Calculated properties

formula & symmetry & case & method & remark & isotropic ²⁹Si hyperfine coupling a [MHz] & axial ²⁹Si hyperfine coupling b (A∥ = a + 2b) [MHz] \\
\hline
β-Si3N4 & P6_3/m, no. 176 & Ti_Si center, charge -2, spin 1, about Cs symmetry, nucleus: Si with 4 N at 1.72 to 1.74 Å, 4.66 Å from the atom with the most spin & r²SCAN on HSE06 geometries & the isotropic part lacks core polarization & -16.0 & -0.77 \\
4H-SiC & - & N_C-B_C associate, 4H polytype, charge +1, spin 1/2, on the hexagonal site of C and the quasi-cubic site of C, about C1 symmetry, nucleus: Si with 3 C at 1.87 to 1.90 Å and 1 B at 2.00 Å, 2.0 Å from the atom with the most spin & HSE06 & the isotropic part lacks core polarization & -24.6 & -21.6 \\
diamond cubic Si & Fd-3m, no. 227 & Li_i-V_Si associate, charge +1, spin 1, about Cs symmetry, nucleus: Si with 4 Si at 2.36 to 2.37 Å, 3.68 Å from the atom with the most spin, mean of 2 alike & PBEsol on HSE06 geometries & the isotropic part lacks core polarization & -8.99 & -2.11 \\
sinoite (Si2N2O) & - & H_i-F_O associate, charge -1, spin 1/2, about Cs symmetry, nucleus: Si with 1 O at 1.64 Å and 3 N at 1.72 to 1.73 Å, 3.07 Å from the atom with the most spin, mean of 2 alike & DD-PBE0 on HSE06 geometries & this charge is never the stable one; the isotropic part lacks core polarization & -21.1 & -1.30 \\